DFT results

Within GGA-PBEsol, PtSn3S8 (R-3m) is found to have a direction-averaged hole mass mh (harmonic mean) of 1.164 m₀, a Hill shear modulus of 28.41 GPa, a Young's modulus E in the Hill approximation of 69.75 GPa, a c11 of 77.95 GPa and a c12 of 21.82 GPa. Li6F5Br (P2/m) (P = 4 GPa) was studied in GGA-PBE (remark: doubtful), where its direction-averaged hole mass mh (harmonic mean) equals 0.557 m₀.